Relaxed structures from a DFT study of Ta substituting for Ru at the coincidence interface of RuAl(110) with Ti-terminated TiN(111)

They can include metastable forms and reference structures, such as a clean host or a free molecule. Learned potentials proposed many of the starting structures, and made any amorphous part.

A periodic cell (Al78N63Ru77TaTi84), relaxed in r2SCAN with the first 68 atoms held:
303
Lattice="-2.9827 8.4365 0 -17.8964 -4.2182 0 0.049 0.2962 22.4024" pbc="T T T"
N -12.57 -0.913 18.349
N -15.535 -0.338 18.343
N -14.607 4.693 18.337
N -14.542 -3.151 18.364
N -17.485 -2.55 18.403
N -9.612 -1.518 18.416
N -18.515 0.248 18.357
N -7.617 0.705 18.439
N -10.617 1.309 18.4
N -13.598 1.882 18.378
N -16.556 2.457 18.387
N -19.497 3.048 18.406
N -8.658 3.514 18.415
N -11.647 4.104 18.364
N -3.623 5.074 18.389
N -6.622 5.694 18.447
N -4.571 7.875 18.431
N -4.587 0.071 18.464
N -2.596 2.283 18.455
N -5.631 2.909 18.454
N -9.627 6.313 18.472
Ti -12.896 -2.577 19.523
Ti -15.791 -1.997 19.533
Ti -11.995 2.434 19.497
Ti -0.883 2.808 19.515
Ti -14.958 3.036 19.514
Ti -12.997 5.222 19.54
Ti -4.922 6.165 19.546
Ti -7.98 -0.923 19.558
Ti -10.929 -0.317 19.562
Ti -13.887 0.222 19.587
Ti -2.849 0.608 19.623
Ti -16.855 0.752 19.596
Ti -5.904 1.201 19.615
Ti -8.972 1.828 19.593
Ti -3.946 3.429 19.582
Ti -17.883 3.623 19.553
Ti -7.011 4.033 19.61
Ti -10.038 4.619 19.611
Ti -1.94 5.539 19.564
Ti -7.95 6.827 19.589
Ti -2.895 8.449 19.572
Ru -15.34 4.634 21.64
Ru -18.453 4.808 21.649
Ru -12.335 0.42 21.672
Ru -9.36 0.365 21.673
Ru -15.378 0.53 21.69
Ru -18.414 0.641 21.697
Ru -0.652 0.641 21.748
Ru -12.19 4.625 21.726
Ru -3.452 4.836 21.716
Ru -6.486 0.363 21.788
Ru -9.165 4.659 21.817
Ru -6.302 4.822 21.774
Al -10.859 -1.746 21.929
Al -13.932 -1.593 21.899
Al -17.003 -1.483 21.92
Ru -3.638 0.549 21.852
Al -13.752 2.548 21.922
Al -10.732 2.527 21.921
Al -16.845 2.63 21.941
Al -7.798 2.546 21.99
Al -4.996 2.647 22.024
Al -2.088 2.718 21.974
Al -19.919 2.755 21.967
Al -10.791 6.669 22.092
Al -4.99 6.977 22.1
Al -7.888 6.814 22.215
Al -16.958 -3.952 1.528
Ru -15.453 -1.878 1.522
Ru -12.425 -1.933 1.518
Al -16.935 0.248 1.504
Al -13.909 0.189 1.493
Al -10.907 0.159 1.513
Ru -15.398 2.31 1.538
Al -16.919 4.436 1.483
Al -13.887 4.382 1.502
Al -2.032 4.484 1.541
Ru -9.429 -1.959 1.59
Ru -18.445 -1.839 1.583
Al -7.957 0.175 1.605
Al -2.045 0.27 1.621
Ru -12.384 2.272 1.552
Ru -9.414 2.279 1.597
Ru -6.464 2.311 1.645
Ru -18.426 2.362 1.557
Ru -3.512 2.355 1.632
Al -10.884 4.366 1.6
Al -4.966 4.452 1.619
Ru -3.508 6.6 1.636
Al -5.018 0.218 1.679
Al -7.903 4.405 1.664
Ru -9.439 6.493 1.726
Ru -6.454 6.566 1.729
Al -13.949 -1.9 3.607
Ru -18.419 0.226 3.641
Ru -15.426 0.215 3.604
Ru -12.422 0.198 3.615
Ru -18.413 4.437 3.623
Ru -15.418 4.42 3.61
Al -16.923 -1.887 3.671
Al -10.933 -1.912 3.659
Ru -9.443 0.2 3.68
Ru -6.477 0.204 3.75
Ru -0.511 0.232 3.691
Al -19.897 2.335 3.716
Al -16.919 2.325 3.654
Al -13.917 2.312 3.657
Al -10.924 2.308 3.711
Al -2.007 2.334 3.736
Ru -12.429 4.407 3.66
Ru -9.437 4.409 3.732
Ru -6.45 4.427 3.747
Ru -3.488 4.445 3.706
Ru -3.488 0.228 3.751
Al -7.954 2.311 3.769
Al -4.98 2.323 3.779
Al -10.955 6.522 3.754
Al -7.931 6.535 3.799
Al -4.964 6.551 3.804
Ru -15.417 -1.909 5.745
Ru -12.473 -1.896 5.692
Al -16.922 0.2 5.704
Al -13.936 0.224 5.681
Al -10.93 0.22 5.749
Al -16.923 4.415 5.718
Al -13.932 4.436 5.744
Ru -18.394 -1.919 5.816
Ru -9.456 -1.883 5.799
Al -1.983 0.2 5.837
Ru -18.405 2.301 5.795
Ru -15.437 2.322 5.753
Ru -12.446 2.342 5.783
Al -19.879 4.418 5.769
Al -10.96 4.438 5.811
Al -7.958 4.422 5.85
Al -1.987 4.412 5.784
Ru -9.417 6.549 5.826
Al -7.974 0.22 5.852
Al -4.967 0.222 5.869
Ru -9.458 2.319 5.869
Ru -6.468 2.321 5.897
Ru -3.474 2.312 5.875
Al -4.97 4.422 5.85
Ru -6.459 6.536 5.897
Ru -3.465 6.523 5.862
Al -11.073 -1.895 7.698
Al -13.891 -1.897 7.812
Ru -15.429 0.182 7.778
Ru -12.447 0.261 7.791
Al -13.986 2.35 7.834
Al -10.847 6.547 7.799
Al -16.851 -1.956 7.885
Ru -18.38 0.144 7.875
Ru -0.458 0.156 7.926
Al -16.931 2.283 7.881
Al -11.008 2.39 7.909
Ru -18.376 4.398 7.873
Ru -15.448 4.425 7.853
Ru -3.45 4.393 7.939
Ru -6.469 0.245 7.99
Ru -3.458 0.188 7.983
Al -19.853 2.27 7.964
Al -7.99 2.342 8.008
Al -4.954 2.318 8.013
Al -1.948 2.259 7.98
Ru -9.479 4.446 7.952
Ru -6.483 4.441 7.974
Ru -12.478 4.547 7.986
Al -4.951 6.508 7.997
Al -7.98 6.556 8.008
Ru -9.473 0.132 8.094
Al -13.959 0.237 9.701
Al -16.849 0.054 9.818
Al -11.215 0.539 9.903
Al -19.74 4.331 9.937
Al -1.923 4.29 9.947
Al -16.865 4.38 9.887
Al -14.141 4.42 9.94
Ta -9.538 -1.674 9.954
Al -1.855 0.098 9.993
Al -4.924 0.199 10.022
Al -11.033 4.41 9.996
Al -8.101 4.51 9.999
Al -4.947 4.458 9.959
Ru -15.165 -1.941 10.068
Ru -12.197 -1.747 10.104
Al -7.807 0.482 10.084
Ru -15.561 2.211 10.142
Ru -12.719 2.437 10.107
Ru -18.187 -2.034 10.165
Ru -18.395 2.201 10.197
Ru -9.608 2.378 10.188
Ru -3.423 6.425 10.211
Ru -6.479 6.516 10.219
Ru -9.626 6.625 10.223
Ru -3.38 2.239 10.266
Ru -6.429 2.497 10.281
Ti -12.947 -2.596 12.306
Ti -15.997 -1.988 12.291
Ti -13.882 0.236 12.325
Ti -11.806 2.432 12.322
Ti -1.044 2.826 12.341
Ti -14.833 3.009 12.321
Ti -17.889 3.628 12.334
Ti -12.891 5.209 12.328
Ti -4.982 6.308 12.322
Ti -7.942 6.828 12.335
Ti -7.895 -1.044 12.411
Ti -10.851 -0.44 12.396
Ti -3.065 0.619 12.38
Ti -16.92 0.89 12.368
Ti -5.953 1.209 12.401
Ti -8.836 1.821 12.398
Ti -3.956 3.435 12.361
Ti -6.877 4.023 12.398
Ti -9.854 4.628 12.427
Ti -2 5.735 12.351
Ti -3.057 8.468 12.398
N -14.259 -1.453 13.45
N -11.239 -2.086 13.484
N -17.264 -0.82 13.484
N -9.238 0.135 13.531
N -12.207 0.741 13.459
N -1.37 1.171 13.51
N -15.217 1.358 13.475
N -18.215 1.981 13.526
N -13.181 3.542 13.508
N -2.339 4.009 13.507
N -16.206 4.148 13.464
N -5.28 4.602 13.526
N -19.241 4.774 13.458
N -8.24 5.174 13.539
N -11.233 5.748 13.518
N -6.28 -0.462 13.574
N -4.31 1.772 13.555
N -7.229 2.368 13.583
N -10.191 2.953 13.552
N -3.323 6.809 13.556
N -6.306 7.393 13.57
Ti -14.588 -3.133 14.645
Ti -17.563 -2.52 14.684
Ti -9.573 -1.551 14.723
Ti -12.571 -0.933 14.673
Ti -15.57 -0.325 14.668
Ti -18.568 0.301 14.702
Ti -10.568 1.283 14.709
Ti -13.54 1.861 14.663
Ti -2.642 2.299 14.721
Ti -16.536 2.493 14.681
Ti -19.526 3.115 14.706
Ti -11.567 4.099 14.725
Ti -14.568 4.697 14.677
Ti -3.637 5.136 14.717
Ti -6.617 5.711 14.727
Ti -9.576 6.293 14.736
Ti -4.634 7.932 14.747
Ti -4.642 0.085 14.775
Ti -7.609 0.685 14.764
Ti -5.605 2.899 14.761
Ti -8.571 3.504 14.769
N -12.908 -2.606 15.91
N -15.884 -2.005 15.922
N -10.921 -0.391 15.941
N -13.902 0.205 15.911
N -16.88 0.806 15.927
N -11.913 2.415 15.939
N -14.896 3.012 15.919
N -17.874 3.625 15.932
N -12.911 5.233 15.941
N -7.932 -0.991 15.988
N -2.97 0.624 15.993
N -5.945 1.228 16.012
N -8.927 1.825 15.985
N -0.976 2.823 15.955
N -3.962 3.432 15.984
N -6.943 4.044 16.002
N -9.926 4.642 15.984
N -1.97 5.638 15.957
N -4.957 6.25 15.987
N -7.935 6.85 16.008
N -2.965 8.452 15.959
Ti -14.215 -1.465 17.149
Ti -13.266 3.557 17.15
Ti -11.243 -2.057 17.176
Ti -17.206 -0.876 17.168
Ti -6.281 -0.451 17.244
Ti -9.281 0.164 17.221
Ti -12.261 0.757 17.185
Ti -1.291 1.14 17.228
Ti -15.223 1.345 17.191
Ti -18.199 1.922 17.198
Ti -7.27 2.358 17.244
Ti -10.272 2.963 17.196
Ti -2.312 3.941 17.208
Ti -16.232 4.161 17.16
Ti -5.303 4.566 17.237
Ti -19.194 4.758 17.192
Ti -11.267 5.78 17.228
Ti -3.27 6.755 17.213
Ti -6.263 7.379 17.249
Ti -4.268 1.755 17.272
Ti -8.294 5.194 17.26

A periodic cell (Al78N63Ru77TaTi84), relaxed in r2SCAN with the first 68 atoms held:
303
Lattice="-2.9827 8.4365 0 -17.8964 -4.2182 0 0.049 0.2962 22.4024" pbc="T T T"
N -12.57 -0.913 18.349
N -15.535 -0.338 18.343
N -14.607 4.693 18.337
N -14.542 -3.151 18.364
N -17.485 -2.55 18.403
N -9.612 -1.518 18.416
N -18.515 0.248 18.357
N -7.617 0.705 18.439
N -10.617 1.309 18.4
N -13.598 1.882 18.378
N -16.556 2.457 18.387
N -19.497 3.048 18.406
N -8.658 3.514 18.415
N -11.647 4.104 18.364
N -3.623 5.074 18.389
N -6.622 5.694 18.447
N -4.571 7.875 18.431
N -4.587 0.071 18.464
N -2.596 2.283 18.455
N -5.631 2.909 18.454
N -9.627 6.313 18.472
Ti -12.896 -2.577 19.523
Ti -15.791 -1.997 19.533
Ti -11.995 2.434 19.497
Ti -0.883 2.808 19.515
Ti -14.958 3.036 19.514
Ti -12.997 5.222 19.54
Ti -4.922 6.165 19.546
Ti -7.98 -0.923 19.558
Ti -10.929 -0.317 19.562
Ti -13.887 0.222 19.587
Ti -2.849 0.608 19.623
Ti -16.855 0.752 19.596
Ti -5.904 1.201 19.615
Ti -8.972 1.828 19.593
Ti -3.946 3.429 19.582
Ti -17.883 3.623 19.553
Ti -7.011 4.033 19.61
Ti -10.038 4.619 19.611
Ti -1.94 5.539 19.564
Ti -7.95 6.827 19.589
Ti -2.895 8.449 19.572
Ru -15.34 4.634 21.64
Ru -18.453 4.808 21.649
Ru -12.335 0.42 21.672
Ru -9.36 0.365 21.673
Ru -15.378 0.53 21.69
Ru -18.414 0.641 21.697
Ru -0.652 0.641 21.748
Ru -12.19 4.625 21.726
Ru -3.452 4.836 21.716
Ru -6.486 0.363 21.788
Ru -9.165 4.659 21.817
Ru -6.302 4.822 21.774
Al -10.859 -1.746 21.929
Al -13.932 -1.593 21.899
Al -17.003 -1.483 21.92
Ru -3.638 0.549 21.852
Al -13.752 2.548 21.922
Al -10.732 2.527 21.921
Al -16.845 2.63 21.941
Al -7.798 2.546 21.99
Al -4.996 2.647 22.024
Al -2.088 2.718 21.974
Al -19.919 2.755 21.967
Al -10.791 6.669 22.092
Al -4.99 6.977 22.1
Al -7.888 6.814 22.215
Al -16.948 4.447 1.444
Al -16.957 -3.944 1.529
Ru -15.453 -1.868 1.53
Ru -12.428 -1.924 1.522
Al -13.908 0.196 1.501
Al -10.911 0.165 1.522
Al -16.936 0.253 1.506
Ru -15.402 2.316 1.54
Al -13.88 4.389 1.492
Al -2.036 4.489 1.537
Ru -9.43 -1.95 1.6
Ru -18.445 -1.835 1.585
Al -7.963 0.18 1.612
Al -2.045 0.276 1.619
Ru -12.387 2.278 1.556
Ru -9.413 2.281 1.597
Ru -6.457 2.312 1.641
Ru -18.433 2.365 1.557
Ru -3.512 2.361 1.632
Al -10.893 4.368 1.584
Al -7.87 4.406 1.624
Al -4.965 4.458 1.618
Ru -3.51 6.607 1.638
Al -5.016 0.222 1.678
Ru -9.439 6.499 1.734
Ru -6.457 6.575 1.738
Ru -15.474 4.432 3.536
Al -13.937 -1.872 3.648
Ru -18.431 0.23 3.638
Ru -15.428 0.228 3.606
Ru -12.42 0.221 3.638
Ru -18.414 4.453 3.625
Al -16.92 -1.874 3.678
Al -10.946 -1.899 3.683
Ru -9.453 0.196 3.699
Ru -6.478 0.209 3.745
Ru -3.487 0.238 3.749
Ru -0.511 0.243 3.69
Al -19.898 2.347 3.722
Al -16.938 2.323 3.656
Al -13.917 2.324 3.662
Al -10.927 2.322 3.714
Al -2.012 2.341 3.737
Ru -12.426 4.422 3.656
Ru -9.388 4.427 3.658
Ru -6.45 4.442 3.746
Ru -3.49 4.455 3.706
Al -7.943 2.309 3.757
Al -4.984 2.331 3.78
Al -10.961 6.54 3.785
Al -7.945 6.561 3.839
Al -4.965 6.562 3.81
Al -14.108 4.447 5.536
Al -10.792 4.447 5.624
Al -16.936 0.209 5.695
Al -13.94 0.241 5.684
Al -16.916 4.444 5.725
Ru -18.401 -1.909 5.815
Ru -15.419 -1.899 5.762
Ru -12.437 -1.863 5.773
Al -10.932 0.238 5.763
Al -7.966 0.222 5.84
Al -1.984 0.212 5.835
Ru -18.408 2.318 5.801
Ru -15.456 2.328 5.751
Ru -9.44 2.341 5.837
Al -19.878 4.43 5.772
Al -1.997 4.427 5.788
Al -7.967 4.454 5.849
Al -4.974 0.231 5.861
Ru -6.471 2.344 5.895
Ru -3.479 2.324 5.875
Ru -12.455 2.523 5.935
Al -4.974 4.437 5.853
Ru -3.471 6.535 5.867
Ru -9.458 6.573 5.899
Ru -6.461 6.551 5.907
Ru -9.461 -2.027 5.989
Ta -12.512 4.45 7.716
Al -13.886 -1.892 7.841
Ru -15.472 0.147 7.783
Ru -12.479 0.319 7.792
Al -16.882 -1.969 7.892
Ru -18.391 0.158 7.871
Ru -0.462 0.16 7.928
Ru -9.448 0.263 7.938
Al -14.141 2.214 7.869
Al -16.934 2.303 7.887
Al -10.874 2.277 7.929
Ru -18.356 4.408 7.88
Ru -15.29 4.463 7.879
Al -11.048 -1.697 7.964
Ru -3.454 0.207 7.977
Ru -6.449 0.302 7.993
Al -19.854 2.282 7.967
Al -4.954 2.35 8.022
Al -1.955 2.276 7.978
Al -8.002 2.395 8.011
Ru -3.463 4.408 7.951
Ru -9.631 4.499 7.962
Ru -6.507 4.459 7.975
Al -4.957 6.517 8.006
Al -7.98 6.58 8.02
Al -7.897 -1.721 8.062
Al -13.979 0.267 9.718
Al -16.877 0.084 9.826
Al -11.076 0.423 9.851
Al -19.749 4.346 9.937
Al -1.919 4.308 9.948
Al -16.847 4.43 9.879
Al -1.858 0.103 9.996
Al -4.904 0.223 10.024
Al -7.96 0.394 10.008
Ru -12.674 2.508 10.016
Al -4.987 4.439 9.971
Al -8.108 4.517 9.98
Ru -15.234 -1.919 10.058
Ru -12.402 -1.691 10.144
Ru -15.549 2.249 10.146
Al -14.118 4.575 10.064
Al -11.087 4.579 10.092
Ru -18.216 -2.025 10.169
Ru -9.498 -1.697 10.244
Ru -18.388 2.233 10.195
Ru -9.65 2.44 10.198
Ru -3.423 6.421 10.218
Ru -6.462 6.525 10.226
Ru -3.383 2.258 10.268
Ru -6.49 2.45 10.28
Ru -9.487 6.658 10.254
Ti -12.938 -2.601 12.313
Ti -16.004 -1.996 12.294
Ti -13.882 0.211 12.336
Ti -11.789 2.435 12.278
Ti -1.045 2.825 12.346
Ti -14.823 3.017 12.323
Ti -17.887 3.619 12.332
Ti -12.851 5.215 12.349
Ti -4.982 6.305 12.321
Ti -7.943 6.835 12.341
Ti -7.92 -1.07 12.357
Ti -10.87 -0.471 12.362
Ti -3.061 0.616 12.386
Ti -16.913 0.885 12.375
Ti -5.96 1.19 12.392
Ti -8.834 1.823 12.385
Ti -3.956 3.43 12.362
Ti -6.88 4.017 12.395
Ti -2 5.734 12.353
Ti -3.057 8.464 12.4
Ti -9.829 4.615 12.453
N -12.207 0.738 13.436
N -11.231 -2.095 13.484
N -14.266 -1.461 13.455
N -17.264 -0.825 13.486
N -9.239 0.131 13.505
N -1.368 1.168 13.514
N -15.213 1.351 13.473
N -18.213 1.977 13.526
N -13.172 3.533 13.501
N -2.341 4.007 13.51
N -16.203 4.136 13.47
N -5.281 4.597 13.528
N -19.239 4.767 13.461
N -8.228 5.174 13.548
N -11.212 5.742 13.528
N -6.281 -0.471 13.574
N -4.313 1.768 13.551
N -7.228 2.36 13.58
N -10.192 2.943 13.551
N -3.322 6.806 13.559
N -6.3 7.393 13.576
Ti -14.586 -3.139 14.646
Ti -17.563 -2.524 14.688
Ti -9.569 -1.549 14.707
Ti -12.568 -0.938 14.676
Ti -15.571 -0.327 14.673
Ti -18.568 0.298 14.704
Ti -7.612 0.673 14.748
Ti -10.572 1.27 14.689
Ti -13.535 1.855 14.655
Ti -2.643 2.297 14.722
Ti -16.533 2.485 14.681
Ti -19.524 3.112 14.707
Ti -11.563 4.085 14.732
Ti -14.564 4.694 14.688
Ti -3.639 5.133 14.719
Ti -6.614 5.708 14.728
Ti -9.574 6.295 14.742
Ti -4.63 7.93 14.749
Ti -4.638 0.086 14.775
Ti -5.605 2.891 14.759
Ti -8.568 3.495 14.771
N -12.905 -2.609 15.91
N -15.882 -2.008 15.924
N -10.919 -0.394 15.937
N -13.9 0.203 15.91
N -16.88 0.803 15.929
N -11.911 2.408 15.934
N -14.892 3.007 15.918
N -17.872 3.622 15.933
N -12.907 5.232 15.942
N -7.931 -0.991 15.984
N -2.97 0.623 15.995
N -5.947 1.225 16.009
N -8.927 1.818 15.98
N -0.976 2.821 15.956
N -3.963 3.43 15.984
N -6.941 4.041 16.002
N -9.923 4.639 15.986
N -1.97 5.635 15.958
N -4.955 6.248 15.989
N -7.932 6.849 16.009
N -2.963 8.45 15.961
Ti -14.212 -1.468 17.145
Ti -11.24 -2.058 17.174
Ti -17.205 -0.877 17.168
Ti -6.281 -0.45 17.242
Ti -9.28 0.163 17.215
Ti -12.26 0.758 17.183
Ti -1.291 1.14 17.228
Ti -15.222 1.344 17.191
Ti -18.197 1.921 17.199
Ti -7.269 2.356 17.243
Ti -10.27 2.961 17.192
Ti -13.265 3.555 17.151
Ti -2.313 3.94 17.208
Ti -16.231 4.161 17.158
Ti -5.303 4.564 17.238
Ti -19.194 4.758 17.194
Ti -11.268 5.779 17.226
Ti -3.269 6.755 17.215
Ti -6.264 7.377 17.248
Ti -4.267 1.754 17.273
Ti -8.294 5.192 17.262

A periodic cell (Al78N63Ru77TaTi84), relaxed in r2SCAN with the first 68 atoms held:
303
Lattice="-2.9827 8.4365 0 -17.8964 -4.2182 0 0.049 0.2962 22.4024" pbc="T T T"
N -12.57 -0.913 18.349
N -15.535 -0.338 18.343
N -14.607 4.693 18.337
N -14.542 -3.151 18.364
N -17.485 -2.55 18.403
N -9.612 -1.518 18.416
N -18.515 0.248 18.357
N -7.617 0.705 18.439
N -10.617 1.309 18.4
N -13.598 1.882 18.378
N -16.556 2.457 18.387
N -19.497 3.048 18.406
N -8.658 3.514 18.415
N -11.647 4.104 18.364
N -3.623 5.074 18.389
N -6.622 5.694 18.447
N -4.571 7.875 18.431
N -4.587 0.071 18.464
N -2.596 2.283 18.455
N -5.631 2.909 18.454
N -9.627 6.313 18.472
Ti -12.896 -2.577 19.523
Ti -15.791 -1.997 19.533
Ti -11.995 2.434 19.497
Ti -0.883 2.808 19.515
Ti -14.958 3.036 19.514
Ti -12.997 5.222 19.54
Ti -4.922 6.165 19.546
Ti -7.98 -0.923 19.558
Ti -10.929 -0.317 19.562
Ti -13.887 0.222 19.587
Ti -2.849 0.608 19.623
Ti -16.855 0.752 19.596
Ti -5.904 1.201 19.615
Ti -8.972 1.828 19.593
Ti -3.946 3.429 19.582
Ti -17.883 3.623 19.553
Ti -7.011 4.033 19.61
Ti -10.038 4.619 19.611
Ti -1.94 5.539 19.564
Ti -7.95 6.827 19.589
Ti -2.895 8.449 19.572
Ru -15.34 4.634 21.64
Ru -18.453 4.808 21.649
Ru -12.335 0.42 21.672
Ru -9.36 0.365 21.673
Ru -15.378 0.53 21.69
Ru -18.414 0.641 21.697
Ru -0.652 0.641 21.748
Ru -12.19 4.625 21.726
Ru -3.452 4.836 21.716
Ru -6.486 0.363 21.788
Ru -9.165 4.659 21.817
Ru -6.302 4.822 21.774
Al -10.859 -1.746 21.929
Al -13.932 -1.593 21.899
Al -17.003 -1.483 21.92
Ru -3.638 0.549 21.852
Al -13.752 2.548 21.922
Al -10.732 2.527 21.921
Al -16.845 2.63 21.941
Al -7.798 2.546 21.99
Al -4.996 2.647 22.024
Al -2.088 2.718 21.974
Al -19.919 2.755 21.967
Al -10.791 6.669 22.092
Al -4.99 6.977 22.1
Al -7.888 6.814 22.215
Al -16.959 -3.949 1.528
Ru -15.454 -1.879 1.53
Ru -12.43 -1.93 1.524
Al -13.936 0.193 1.459
Al -10.901 0.163 1.5
Al -16.938 0.25 1.503
Ru -15.403 2.316 1.538
Al -16.92 4.439 1.487
Al -13.89 4.387 1.512
Al -2.032 4.49 1.538
Ru -9.433 -1.958 1.602
Ru -18.446 -1.836 1.586
Al -7.965 0.175 1.59
Al -4.997 0.222 1.639
Al -2.046 0.273 1.62
Ru -12.39 2.28 1.554
Ru -9.418 2.286 1.6
Ru -6.463 2.317 1.643
Ru -18.428 2.366 1.559
Ru -3.509 2.363 1.63
Al -10.887 4.371 1.613
Al -4.972 4.456 1.623
Ru -3.511 6.605 1.637
Al -7.911 4.408 1.675
Ru -9.442 6.49 1.733
Ru -6.458 6.569 1.735
Ru -12.473 0.205 3.546
Al -13.943 -1.903 3.641
Ru -18.423 0.232 3.641
Ru -15.434 0.218 3.601
Ru -18.416 4.442 3.626
Ru -15.421 4.434 3.617
Al -16.926 -1.883 3.678
Al -10.942 -1.903 3.684
Ru -9.445 0.203 3.671
Ru -6.427 0.208 3.674
Ru -3.491 0.23 3.747
Ru -0.514 0.238 3.691
Al -19.898 2.343 3.717
Al -16.919 2.334 3.658
Al -13.932 2.333 3.664
Al -10.931 2.315 3.71
Al -2.012 2.339 3.74
Ru -12.431 4.426 3.683
Ru -3.483 4.456 3.703
Al -7.957 2.317 3.769
Al -4.972 2.342 3.779
Ru -9.45 4.403 3.762
Ru -6.457 4.433 3.752
Al -10.96 6.529 3.788
Al -7.949 6.524 3.835
Al -4.97 6.554 3.809
Al -11.102 0.224 5.551
Al -7.805 0.223 5.644
Al -16.927 0.207 5.703
Al -13.937 0.227 5.671
Al -16.923 4.429 5.726
Ru -18.4 -1.912 5.819
Ru -15.421 -1.899 5.757
Ru -12.451 -1.891 5.759
Al -1.99 0.208 5.835
Ru -18.409 2.311 5.798
Ru -15.444 2.327 5.761
Ru -12.454 2.362 5.785
Al -19.882 4.429 5.77
Al -4.964 4.436 5.844
Al -1.995 4.419 5.788
Al -13.942 4.461 5.756
Al -10.967 4.457 5.833
Al -4.977 0.22 5.862
Ru -6.463 2.341 5.895
Ru -3.481 2.316 5.879
Al -7.97 4.427 5.864
Ru -9.455 6.542 5.891
Ru -6.463 6.547 5.908
Ru -3.464 6.535 5.862
Ru -9.465 -1.713 5.98
Ru -9.462 2.175 6.019
Ta -9.473 0.273 7.742
Al -13.904 -1.893 7.832
Ru -15.423 0.195 7.772
Ru -12.351 0.276 7.791
Al -13.995 2.354 7.843
Al -11.088 -1.962 7.931
Al -16.861 -1.942 7.886
Ru -18.385 0.155 7.874
Ru -0.465 0.172 7.926
Al -16.943 2.29 7.89
Ru -18.389 4.403 7.879
Ru -15.466 4.412 7.873
Ru -3.459 4.402 7.946
Ru -12.508 4.521 7.927
Ru -3.477 0.203 7.982
Ru -6.605 0.254 7.98
Al -19.861 2.278 7.969
Al -4.972 2.324 8.02
Al -1.96 2.273 7.98
Al -11.121 2.508 7.982
Ru -9.478 4.439 7.978
Ru -6.455 4.498 7.977
Al -10.869 6.47 8.03
Al -4.936 6.538 8.004
Al -7.988 6.575 8.023
Al -7.866 2.488 8.069
Al -13.954 0.252 9.686
Al -16.856 0.081 9.813
Al -11.159 0.436 9.944
Al -19.754 4.346 9.942
Al -1.929 4.3 9.949
Al -16.868 4.407 9.9
Al -14.076 4.53 9.94
Al -1.855 0.11 9.996
Al -4.941 0.212 10.009
Al -4.968 4.449 9.978
Al -11.114 4.538 10.015
Al -8.071 4.517 10.011
Ru -15.224 -1.919 10.059
Ru -12.39 -1.742 10.141
Al -7.899 0.39 10.11
Ru -15.551 2.231 10.139
Ru -12.712 2.443 10.108
Ru -18.208 -2.016 10.164
Ru -9.501 -1.657 10.151
Ru -18.398 2.22 10.205
Ru -9.634 2.388 10.164
Ru -3.421 6.428 10.22
Ru -6.458 6.538 10.228
Ru -9.499 6.624 10.25
Ru -3.393 2.243 10.266
Ru -6.459 2.455 10.287
Ti -12.949 -2.593 12.311
Ti -16.003 -1.991 12.293
Ti -13.874 0.227 12.319
Ti -11.796 2.428 12.311
Ti -1.046 2.824 12.343
Ti -14.823 3.017 12.304
Ti -17.892 3.621 12.338
Ti -12.86 5.217 12.323
Ti -4.982 6.307 12.324
Ti -7.943 6.829 12.339
Ti -7.912 -1.072 12.379
Ti -10.859 -0.47 12.389
Ti -3.065 0.617 12.384
Ti -16.915 0.888 12.368
Ti -5.959 1.188 12.4
Ti -8.834 1.825 12.39
Ti -3.957 3.431 12.367
Ti -6.875 4.018 12.41
Ti -9.839 4.616 12.433
Ti -2 5.733 12.354
Ti -3.057 8.464 12.402
N -11.235 -2.098 13.482
N -14.266 -1.454 13.451
N -17.264 -0.822 13.483
N -9.233 0.134 13.513
N -12.205 0.736 13.452
N -1.369 1.169 13.513
N -15.211 1.357 13.465
N -18.213 1.978 13.528
N -13.176 3.542 13.498
N -2.34 4.006 13.51
N -16.204 4.14 13.465
N -5.279 4.598 13.532
N -19.241 4.771 13.461
N -8.235 5.171 13.546
N -11.219 5.736 13.519
N -6.282 -0.472 13.575
N -4.313 1.767 13.555
N -7.228 2.359 13.582
N -10.188 2.946 13.55
N -3.321 6.806 13.561
N -6.3 7.393 13.577
Ti -14.588 -3.137 14.646
Ti -17.563 -2.522 14.688
Ti -9.569 -1.553 14.707
Ti -12.572 -0.936 14.676
Ti -15.569 -0.323 14.666
Ti -18.567 0.298 14.702
Ti -10.568 1.275 14.7
Ti -13.539 1.86 14.656
Ti -2.642 2.297 14.723
Ti -16.532 2.487 14.679
Ti -19.524 3.113 14.709
Ti -11.562 4.091 14.73
Ti -14.564 4.696 14.678
Ti -3.638 5.133 14.72
Ti -6.613 5.709 14.731
Ti -9.576 6.291 14.737
Ti -4.631 7.931 14.749
Ti -4.639 0.083 14.775
Ti -7.614 0.673 14.755
Ti -5.604 2.892 14.763
Ti -8.57 3.496 14.771
N -12.906 -2.608 15.91
N -15.883 -2.005 15.922
N -10.919 -0.395 15.937
N -13.901 0.205 15.909
N -16.879 0.804 15.927
N -11.912 2.41 15.936
N -14.893 3.009 15.916
N -17.873 3.623 15.933
N -12.909 5.232 15.939
N -7.932 -0.993 15.985
N -2.97 0.623 15.995
N -5.946 1.224 16.011
N -8.927 1.82 15.984
N -0.976 2.822 15.956
N -3.962 3.43 15.985
N -6.941 4.041 16.003
N -9.924 4.639 15.986
N -1.969 5.636 15.959
N -4.956 6.249 15.99
N -7.934 6.848 16.009
N -2.963 8.451 15.961
Ti -14.214 -1.467 17.145
Ti -11.242 -2.058 17.174
Ti -17.205 -0.876 17.167
Ti -6.28 -0.45 17.244
Ti -9.281 0.163 17.218
Ti -12.261 0.758 17.184
Ti -1.291 1.14 17.228
Ti -15.222 1.344 17.19
Ti -18.197 1.921 17.198
Ti -7.27 2.356 17.243
Ti -10.272 2.961 17.193
Ti -13.265 3.555 17.15
Ti -2.312 3.94 17.209
Ti -16.231 4.161 17.156
Ti -5.303 4.564 17.239
Ti -19.194 4.758 17.194
Ti -11.268 5.78 17.226
Ti -3.269 6.755 17.214
Ti -6.264 7.377 17.25
Ti -4.267 1.754 17.273
Ti -8.295 5.192 17.26
